Computed values

formula; case; functional; remark; ¹⁷O quadrupolar coupling constant C_Q [MHz]
amorphous InGaZnO4 (cooled at 3 K/ps); O atom (bonded to 2 Ga and 1 Zn at 1.84 to 1.97 Å), defect-free, quenched sample 5; r2SCAN with semicore states; "such values missed their lab check; a learned potential made the glass"; -4.98